According to HISS, Co2PtTe6(10-10) surface (space group P-31m, #162) (film thickness 11.6 Å) (remark: doubtful: it includes the strain energy of another functional's geometry) has a surface energy of 0.9 J/m².

According to SevenNet-0 (machine-learned potential), chlorine at the oxygen position (site 1 of 4) in KLa2O6Ta (space group C2/m, #12) (1 out of 24) has a substitution energy of 3.2 eV.

According to r2SCAN+SOC, arsenic at the germanium position in GeHf (space group Fm-3m, #225) (1 out of 16) (remark: doubtful: it includes the strain energy of another functional's geometry) has a substitution energy of -1.0 eV.

At the BEEF-vdW level, ruthenium at the chromium position in CrIr3 (space group Pm-3m, #221) (1 out of 8) (remark: doubtful) shows a net spin moment of the cell of 10.49 μB.